{"formula": "BaAg2GeTeS3", "sg": "P1", "xc": "r2SCAN+rVV10 and r2SCAN", "largest longitudinal e [C/m²]": 0.69, "largest longitudinal d [pC/N]": 20.5, "largest shear d [pC/N]": 38.8, "size of hydrostatic d [pC/N]": 17.3, "largest longitudinal g [mV m/N]": 152, "largest thickness coupling k2 [%]": 8.3}
{"formula": "rhombohedral Bi2FeAlO6", "sg": "No. 146", "xc": "r2SCAN+U and HSE06", "largest longitudinal e [C/m²]": 5.65, "largest longitudinal d [pC/N]": 91.5, "largest shear d [pC/N]": 180, "size of hydrostatic d [pC/N]": 28.5, "largest longitudinal g [mV m/N]": 101, "largest thickness coupling k2 [%]": 37.4}
{"formula": "orthorhombic Ca3Ru2O7", "sg": "No. 36", "xc": "PBEsol+U", "largest longitudinal e [C/m²]": 0.40, "largest longitudinal d [pC/N]": 3.9, "largest shear d [pC/N]": 5.1, "size of hydrostatic d [pC/N]": 0.1, "largest longitudinal g [mV m/N]": 21.5, "largest thickness coupling k2 [%]": 0.4}
{"formula": "orthorhombic GdY7O12", "sg": "No. 24", "xc": "r2SCAN and HSE06", "largest longitudinal e [C/m²]": 0.00, "largest longitudinal d [pC/N]": 0.0, "largest shear d [pC/N]": 0.1, "size of hydrostatic d [pC/N]": 0.0, "largest longitudinal g [mV m/N]": 0.2, "largest thickness coupling k2 [%]": 0.0}
{"formula": "CaYMo2O8", "sg": "I-4", "xc": "r2SCAN+U and HSE06", "largest longitudinal e [C/m²]": 0.09, "largest longitudinal d [pC/N]": 7.3, "largest shear d [pC/N]": 50.3, "size of hydrostatic d [pC/N]": 0.0, "largest longitudinal g [mV m/N]": 50.8, "largest thickness coupling k2 [%]": 0.0}
{"formula": "rhombohedral ZnInPS", "sg": "No. 160", "xc": "DFT (r2SCAN)", "largest longitudinal e [C/m²]": 0.11, "largest longitudinal d [pC/N]": 0.8, "largest shear d [pC/N]": 1.7, "size of hydrostatic d [pC/N]": 1.2, "largest longitudinal g [mV m/N]": 8.1, "largest thickness coupling k2 [%]": 0.1}
{"formula": "Mn3B7O13I", "sg": "F-43c", "xc": "r2SCAN+U and HSE06", "largest longitudinal e [C/m²]": 0.84, "largest longitudinal d [pC/N]": 5.6, "largest shear d [pC/N]": 9.7, "size of hydrostatic d [pC/N]": 0.0, "largest longitudinal g [mV m/N]": 50.1, "largest thickness coupling k2 [%]": 2.5}
{"formula": "rhombohedral SrCaSeS", "sg": "No. 160", "xc": "r2SCAN+rVV10 and r2SCAN", "largest longitudinal e [C/m²]": 0.07, "largest longitudinal d [pC/N]": 0.7, "largest shear d [pC/N]": 1.2, "size of hydrostatic d [pC/N]": 0.4, "largest longitudinal g [mV m/N]": 7.4, "largest thickness coupling k2 [%]": 0.0}